{"formula": "2H-WS2", "sg": "P63/mmc", "case": "Mo on W's site next to interstitial H, 2H polytype, at the measured lattice, charge -1", "xc": "r2SCAN", "2-atom average of the S net atomic charge (Bader) at 4.1 Å from the defect center [e]": -0.68, "q_Bader(S) for one atom 4.2 Å from the defect center [e]": -0.70, "q_Bader(W) for one atom 4.7 Å from the defect center [e]": 1.34, "q_Bader(S) for one atom 5.1 Å from the defect center [e]": -0.68}
{"formula": "hydrogen interstitial defect in a-In-Mg-O, In/Mg = 5/1", "case": "model 6 (145 atoms/cell), Fermi level at E_C, reservoir ½H2", "xc": "r2SCAN", "remark": "a learned potential made the glass; not checked against measurements", "formation energy of the most favorable site in the +1 charge state [eV]": -1.80, "minimum E_form over sites (q = -1, non-hydride structures omitted at q = -1) [eV]": 1.31}